DFT results

Formula, System, Method, Remark, Result
amorphous In-Zn oxide (In:Zn = 2:1), "O atom (bonded to 3 In and 1 Zn; 2.69 Å from the defect) at an O vacancy holding one H (charge +1; as H on metal; the missing O was bonded to 2 In and 2 Zn; nearest metals Zn at 1.8 Å, Zn at 2.0 Å, In at 2.1 Å, In at 3.0 Å and In at 3.7 Å)", r²SCAN, "not checked against measurements; a learned potential made the glass; includes a lasting rearrangement of the glass; without the cell's charged background, about 0.2 eV higher per unit of positive charge; with the core hole its sign may differ", initial-state chemical shift of the O 1s binding energy from its mean in the defect-free film 0.80 eV; initial-state O 1s core-level binding energy shift relative to the same atom in the defect-free structure 0.45 eV
amorphous 2:1:2 indium-gallium-zinc oxide, "O atom (bonded to 1 In, 1 Ga and 1 Zn; 2.97 Å from the defect) at an O vacancy holding one H (charge +1; as H on metal; the missing O was bonded to 1 In, 1 Ga and 1 Zn; nearest metals Ga at 1.7 Å, In at 2.3 Å, Zn at 2.4 Å, In at 3.3 Å and Zn at 3.3 Å)", r²SCAN, "not checked against measurements; a learned potential made the glass; without the cell's charged background, about 0.2 eV higher per unit of positive charge; with the core hole its sign may differ", initial-state chemical shift of the O 1s binding energy from its mean in the defect-free film -0.45 eV; initial-state O 1s core-level binding energy shift relative to the same atom in the defect-free structure -0.24 eV
amorphous In-Ga-O with In:Ga = 1:5, "O atom (neighbours Ga at 1.83 Å (which has 4 O), Ga at 1.86 Å (4 O), In at 2.15 Å (6 O)), defect-free, quenched sample 6", r²SCAN, not checked against measurements; a learned potential made the glass, initial-state chemical shift of the O 1s binding energy from its mean in the defect-free film 0.16 eV
amorphous Ga-Zn-O with Ga:Zn = 2:1, "O atom (bonded to 2 Ga and 1 Zn; 3.28 Å from the defect) at interstitial H (charge -1; as a hydroxyl; nearest metals Ga at 2.4 Å, Ga at 2.6 Å, Ga at 2.9 Å, Zn at 3.0 Å and Ga at 3.1 Å)", r²SCAN, "not checked against measurements; a learned potential made the glass; metals trap two of the electrons; without the cell's charged background, about 0.2 eV higher per unit of positive charge; with the core hole its sign may differ", initial-state chemical shift of the O 1s binding energy from its mean in the defect-free film 0.33 eV; initial-state O 1s core-level binding energy shift relative to the same atom in the defect-free structure 0.06 eV
a-InGaZnO4 cooled at a rate of 3 × 10¹² K/s, "O atom (bonded to 1 In, 1 Ga and 1 Zn; 2.64 Å from the defect) at interstitial H (charge -1; as a hydroxyl; nearest metals Ga at 2.4 Å, Ga at 2.4 Å, Zn at 2.6 Å, Ga at 3.2 Å and Ga at 3.3 Å)", r²SCAN, "not checked against measurements; a learned potential made the glass; it may ionize in a larger cell; metals trap two of the electrons, and in HSE06 such forms are almost never as stable as charge +1; without the cell's charged background, about 0.2 eV higher per unit of positive charge; with the core hole its sign may differ", initial-state chemical shift of the O 1s binding energy from its mean in the defect-free film 0.15 eV; initial-state O 1s core-level binding energy shift relative to the same atom in the defect-free structure 0.02 eV
amorphous 1:4:1 indium-gallium-zinc oxide, "O atom (bonded to 3 Ga; 3.02 Å from the defect) at interstitial H (charge -1; as a hydroxyl; nearest metals Ga at 2.3 Å, Zn at 2.6 Å, Ga at 2.6 Å, In at 2.8 Å and Zn at 2.9 Å)", r²SCAN, "not checked against measurements; a learned potential made the glass; metals trap two of the electrons, and in HSE06 such forms are almost never as stable as charge +1; includes a lasting rearrangement of the glass; without the cell's charged background, about 0.2 eV higher per unit of positive charge; with the core hole its sign may differ", initial-state chemical shift of the O 1s binding energy from its mean in the defect-free film 0.59 eV; initial-state O 1s core-level binding energy shift relative to the same atom in the defect-free structure -0.04 eV
amorphous In-Zn oxide (In:Zn = 1:5), "O atom (bonded to 2 In and 2 Zn; 3.28 Å from the defect) at an O vacancy (charge 0; the missing O was bonded to 2 In and 2 Zn; nearest metals Zn at 1.7 Å, In at 1.9 Å, In at 2.3 Å, Zn at 2.3 Å and Zn at 2.9 Å)", r²SCAN, not checked against measurements; a learned potential made the glass; it may ionize in a larger cell; with the core hole its sign may differ, initial-state chemical shift of the O 1s binding energy from its mean in the defect-free film -0.01 eV; initial-state O 1s core-level binding energy shift relative to the same atom in the defect-free structure 0.16 eV
amorphous In-Ga-O with In:Ga = 1:2, "O atom (neighbours Ga at 1.83 Å (which has 4 O), In at 2.10 Å (5 O), In at 2.26 Å (5 O)), defect-free, quenched sample 4", r²SCAN, not checked against measurements; a learned potential made the glass, initial-state chemical shift of the O 1s binding energy from its mean in the defect-free film 0.24 eV
amorphous In-Ga-Zn oxide (In:Ga:Zn = 2:3:1), "O atom (bonded to 2 In and 1 Ga; 3.89 Å from the defect) at an O vacancy holding two H (charge +2; as one H on metal and a hydroxyl; the missing O was bonded to 1 In and 2 Ga; nearest metals Ga at 1.9 Å, In at 1.9 Å, Ga at 3.1 Å, Ga at 3.2 Å and Ga at 3.6 Å)", r²SCAN, "not checked against measurements; a learned potential made the glass; includes a lasting rearrangement of the glass; without the cell's charged background, about 0.2 eV higher per unit of positive charge; with the core hole its sign may differ", initial-state chemical shift of the O 1s binding energy from its mean in the defect-free film -0.06 eV; initial-state O 1s core-level binding energy shift relative to the same atom in the defect-free structure -0.03 eV
amorphous 1:1:2 indium-gallium-zinc oxide, "O atom (bonded to 2 Ga and 1 Zn; 2.59 Å from the defect) at interstitial H (charge -1; as a hydroxyl; nearest metals Zn at 2.5 Å, Ga at 2.5 Å, Zn at 2.6 Å, Ga at 2.7 Å and Zn at 2.8 Å)", r²SCAN, "not checked against measurements; a learned potential made the glass; metals trap two of the electrons, and in HSE06 such forms are almost never as stable as charge +1; includes a lasting rearrangement of the glass; without the cell's charged background, about 0.2 eV higher per unit of positive charge; with the core hole its sign may differ", initial-state chemical shift of the O 1s binding energy from its mean in the defect-free film -0.14 eV; initial-state O 1s core-level binding energy shift relative to the same atom in the defect-free structure 0.05 eV
amorphous In-Ga-Zn oxide (In:Ga:Zn = 3:2:1), "O atom (of a hydroxyl; neighbours Zn at 2.03 Å (which has 4 O), In at 2.23 Å (5 O), In at 2.24 Å (6 O); H at 0.969 Å; 0.97 Å from the defect) at interstitial H (charge +1; as a hydroxyl; nearest metals Zn at 2.3 Å, In at 2.4 Å, In at 2.6 Å, In at 2.7 Å and In at 3.5 Å)", r²SCAN, "not checked against measurements; a learned potential made the glass; without the cell's charged background, about 0.2 eV higher per unit of positive charge; with the core hole its sign may differ", initial-state chemical shift of the O 1s binding energy from its mean in the defect-free film 0.88 eV; initial-state O 1s core-level binding energy shift relative to the same atom in the defect-free structure 1.68 eV
amorphous 1:3:6 indium-gallium-zinc oxide, "O atom (bonded to 4 Zn; 3.98 Å from the defect) at an O vacancy holding one H (charge +1; as H on metal; the missing O was bonded to 1 Ga and 2 Zn; nearest metals Zn at 1.8 Å, Ga at 1.8 Å, Ga at 2.8 Å, Zn at 2.9 Å and Zn at 3.4 Å)", r²SCAN, "not checked against measurements; a learned potential made the glass; without the cell's charged background, about 0.2 eV higher per unit of positive charge; with the core hole its sign may differ", initial-state chemical shift of the O 1s binding energy from its mean in the defect-free film -0.21 eV; initial-state O 1s core-level binding energy shift relative to the same atom in the defect-free structure 0.08 eV